Q: What does PBEsol give for NbSe2 (P63/mmc)?
A: The ρλ along the c-axis is 34.02 10⁻¹⁶ Ω m².

Task: estimate the r2SCAN result for tetragonal LaNiZnGe2 (I-4m2) (fixed LaPdZnGe2 cell).
Answer: ρλ along the c-axis 23.85 10⁻¹⁶ Ω m²

Q: What does r2SCAN give for trigonal PtAl3 (P-3m1)?
A: The ρλ along the c-axis is 11.32 10⁻¹⁶ Ω m².

Q: What does PBEsol give for hexagonal LaSiGe (P6/mmm)?
A: The ρλ along the c-axis is 14.40 10⁻¹⁶ Ω m².

Q: What does r2SCAN give for tetragonal RuPt2AuAl2 (P-4m2) (fixed RuPt2CuAl2 cell)?
A: The ρλ along the c-axis is 47.58 10⁻¹⁶ Ω m².

Task: estimate the r2SCAN result for tetragonal HfCuGe (P4/nmm).
Answer: ρλ along the c-axis 13.58 10⁻¹⁶ Ω m²

Task: estimate the PBEsol result for tetragonal Mo3W2Ru (P4/mmm) (fixed Ta3W2Ru cell).
Answer: ρλ along the c-axis 12.82 10⁻¹⁶ Ω m²

Task: estimate the r2SCAN result for tetragonal InMg5 (P4/mmm).
Answer: ρλ along the c-axis 10.61 10⁻¹⁶ Ω m²

Task: estimate the BEEF-vdW result for ZnSi (R-3m) (on the lattice of ZnAl).
Answer: ρλ along the c-axis 5.720 10⁻¹⁶ Ω m²

Task: estimate the r2SCAN result for tetragonal Cd2YSi2 (I4/mmm).
Answer: ρλ along the c-axis 11.18 10⁻¹⁶ Ω m²

Q: What does r2SCAN give for tetragonal Hf2ZnIn (P4/mmm) (remark: doubtful: two programs disagree under PBEsol)?
A: The ρλ along the c-axis is 20.19 10⁻¹⁶ Ω m².

Task: estimate the r2SCAN result for tetragonal LaZnAl2Si (I4mm).
Answer: ρλ along the c-axis 9.863 10⁻¹⁶ Ω m²

Q: What does PBEsol give for trigonal TaVN (P-3m1) (fixed TaNbN cell)?
A: The ρλ along the c-axis is 13.71 10⁻¹⁶ Ω m².

Task: estimate the r2SCAN result for tetragonal ZrAg5 (P4/mmm).
Answer: ρλ along the c-axis 16.80 10⁻¹⁶ Ω m²

Q: What does PBEsol give for tetragonal CaCuSi3 (I4mm)?
A: The ρλ along the c-axis is 49.09 10⁻¹⁶ Ω m².

Task: estimate the r2SCAN result for hexagonal BaPdP (P6_3/mmc).
Answer: ρλ along the c-axis 139.3 10⁻¹⁶ Ω m²

Task: estimate the PBEsol result for trigonal Lu3Sb2S (P-3m1) (fixed Sc3Sb2S cell).
Answer: ρλ along the c-axis 39.43 10⁻¹⁶ Ω m²

Task: estimate the PBEsol result for tetragonal HfTa2Ru3 (P4/mmm).
Answer: ρλ along the c-axis 15.19 10⁻¹⁶ Ω m²

Q: What does r2SCAN give for beta-MoNi4?
A: The ρλ along the c-axis is 8.826 10⁻¹⁶ Ω m².

Task: estimate the r2SCAN result for SrRh2Sn2 (I4/mmm) (on the lattice of SrAg2Sn2).
Answer: ρλ along the c-axis 21.03 10⁻¹⁶ Ω m²

Task: estimate the r2SCAN result for rhombohedral CaPdAuZn (R3m) (remark: doubtful).
Answer: ρλ along the c-axis 20.28 10⁻¹⁶ Ω m²

Q: What does r2SCAN give for Sc4InAl (P-6m2)?
A: The ρλ along the c-axis is 9.031 10⁻¹⁶ Ω m².

Task: estimate the r2SCAN result for tetragonal YHfAu4 (P4/mmm).
Answer: ρλ along the c-axis 58.27 10⁻¹⁶ Ω m²

Q: What does PBEsol give for trigonal HfZrVN3 (P3m1) (fixed HfZrTiN3 cell)?
A: The ρλ along the c-axis is 10.02 10⁻¹⁶ Ω m².